When PdBe5 [F-43m] is calculated with r²SCAN, the Pd 4d partial density of states at the Fermi level per eV per Pd atom is 0.23. We ran r²SCAN on Ni₂TiGe [Fm-3m] and found that its λ_dip (reflectance) is 740 nm and its R at the reflectance dip is 36 %. When Ta₂Cr₄Al₃C₃ [C2/c] is calculated with r²SCAN, the density of states at the Fermi energy is 0.27 per eV per atom. We ran r²SCAN on K3NbO(PO4)2 [P21/c] and found that its ΔE_hull is 0.0 meV atom⁻¹, its cohesive energy Ec is 5.36 eV per atom and its volumetric mass density is 3.08 g/cm^3. When BaCoF₅ [P2₁2₁2₁] is calculated with r2SCAN+U, the electron DOS effective mass is 29 mₑ, the effective density of states in the conduction band at room temperature is 3.9e+21 cm^-3, the ΔE to next CB (same spin) is 0.00 eV, the hole effective mass is 10 mₑ, the valence-band density-of-states effective mass is 10 mₑ and the effective valence band density of states (300 K) is 8e+20 cm^-3. We ran r2SCAN+rVV10 on C₁₄H₂₄N₆Rb₂ [P-1] and found that its shear modulus G is 8.0 GPa, its E is 20.6 GPa, its Poisson's ratio ν is 0.29, its volumetric mass density is 1.83 g/cm^3, its bulk modulus B is 16.0 GPa and its A^U is 1.3. We ran r2SCAN+U on PuPO4 [P21/c] and found that its net spin moment is 0.00 Bohr magnetons per atom. We ran r2SCAN+U on CrPO₄·H₂O [C2/c] and found that its average spin moment ms per Cr site including the moments it induces is 3 μB. When Ca2YGaO [P4/mmm] is calculated with r²SCAN, the interband part of Im ε(ω) at a photon energy of 0.5 eV is 23, the interband part of Im ε(ω) at a photon energy of 0.75 eV is 16, the interband part of Im ε(ω) at a photon energy of 1 eV is 15, the interband part of Im ε(ω) at a photon energy of 1.25 eV is 14, the interband part of Im ε(ω) at a photon energy of 1.5 eV is 15 and the interband part of Im ε(ω) at a photon energy of 2 eV is 16. We ran r²SCAN on TiMnRu2 [P4/mmm] and found that its ρ × λ (worst axis) is 19.1 ×10⁻¹⁶ Ω m². When K₃NaCr₂Cl₉ [P-3m1] is calculated with r2SCAN+U+rVV10, the mean atomic volume is 24.4 Å³ per atom. We ran HSE06 on CuInAt₄ [I-4] and found that its calculated direct band gap is 1.61 eV, its calculated band gap with SOC is 0.78 eV and its calculated minimum direct band gap with spin-orbit coupling is 0.78 eV. When Ca₃MgO₄ [Cmmm] is calculated with r²SCAN, the shear modulus G is 83.7 GPa, the E is 205 GPa, the Poisson's ratio ν is 0.23, the volumetric mass density is 3.41 g/cm^3, the bulk modulus B is 125 GPa and the A^U is 0.02. When C₆H₁₆ClN [P31c] is calculated with r2SCAN+rVV10, the shear modulus G is 3.5 GPa, the E is 9.7 GPa, the Poisson's ratio ν is 0.37, the volumetric mass density is 1.15 g/cm^3, the bulk modulus B is 12.8 GPa and the A^U is 17. We ran r2SCAN+rVV10 on Fr5AuH4 [Immm] and found that its ΔE_hull is 40 meV atom⁻¹, its volumetric mass density is 6.03 g/cm^3 and its ΔHf (incl. SOC) is -0.193 eV per atom. We ran r2SCAN+rVV10 on Rb₂NaYbBr₆ [Fm-3m] and found that its mean atomic volume is 33.9 Å³ per atom. We ran r²SCAN on Mg₃Ga₂Al₃ [P6₃/mmc] and found that its hyperbolic bandwidth is 0.00 eV and its ⟨ε2^inter⟩ (800–2500 nm) is 97. We ran r²SCAN on NaCu(IO3)3 [P-1] and found that its magnitude of ms(Cu) with SOC is 0.69 μB. We ran r²SCAN on Sc2BiO [P4/nmm] and found that its per-atom electron population of the occupied O(2p) states is 5.0 and its occupied O 2p band center relative to the Fermi level is -6.72 eV. When LiCrGe₂O₆ [C2/c] is calculated with HSE06, the calculated band-gap energy is 4.59 eV. When Ba₂BiCuO₆ [I4/mmm] is calculated with HSE06, the calculated band-gap energy is 0.86 eV. When CaYAgSe₂S [Cmcm] is calculated with r²SCAN, the elastic stiffness constant C44 is 4.6 GPa, the elastic stiffness constant C55 is 25.6 GPa and the elastic stiffness constant C66 is 31.3 GPa. When InAsS₃ [Cmc2₁] is calculated with r2SCAN+rVV10 shifted to the HSE06 gap, the n∞ is 3.14, the electronic dielectric constant is 9.84, the refractive index at 589 nm is 3.77, the long-wavelength birefringence is 0.281, the 589 nm birefringence is 0.363 and the direct-transition absorption onset at α = 1 × 10⁴ cm⁻¹ is 2.12 eV. When Ti₂W₅ [R-3m] is calculated with r²SCAN, the main component Vzz of the EFG tensor at Ti is 0.95 ×10²¹ V/m², the EFG asymmetry parameter η at the Ti site is 0.00, the Ti quadrupolar coupling constant CQ (absolute value) is 5.69 MHz and the highest NQR transition frequency for Ti is 1.22 MHz.